Simulation summary

| Formula | Symmetry | System | Functional | Volume [Å³ per atom] |
|---|---|---|---|---|
| ordered Mg0.5Zn0.5S | I-42d, No. 122 | +1% uniaxial strain along [110] | r2SCAN meta-GGA | 21 |